Simulation summary

In the lab, unstrained Mo2GaC (MAX phase, P63/mmc) shows a band gap of 0 eV (a metal, no gap). DFT (r2SCAN) predicts that Mo2GaC MAX phase (P63/mmc) (+2% uniaxial strain along [1-100]) has a calculated band gap of 0.0 eV.
MS1 gives tetragonal Al$_{4}$Cu$_{2}$Ag (#139) a calculated band gap of 0.0 eV.